Simulation summary

We ran PBEsol on MgZr<sub>3</sub>Pt<sub>2</sub>AuAl<sub>2</sub> (space group Amm2, No. 38) (remark: without LO-TO splitting) and found that its maximum zone-center phonon frequency (no LO-TO splitting) is 324 1/cm.
When ordered Sn<sub>0.25</sub>Si<sub>0.375</sub>Ge<sub>0.375</sub> (space group Pm, No. 6) (+1% uniaxial strain along [001]) is calculated with SevenNet-0 (machine-learned potential), the strain energy per atom is 0.383 meV atom⁻¹ and the stress along the uniaxial loading direction (positive for tension) is 0.494 GPa.
When intermetallic BaYLiAg (space group I4/mmm, No. 139) is calculated with HSE06, the v<sub>L</sub> (polycrystal) is 3.034 km/s, the polycrystalline transverse sound velocity is 1.679 km/s and the Debye temperature derived from elastic moduli is 178.5 K.
When Ti<sub>4</sub>InC<sub>2</sub>Se (space group P-6m2, No. 187) is calculated with HSE06, the enthalpy of formation is -1.03 eV per atom.